Formula  Space group  Theory  Crystal density [g/cm3]  Cohesive energy (E_coh) [eV/atom]
LiBr3·2H2O  No. 1  r2SCAN+rVV10  2.95  3.10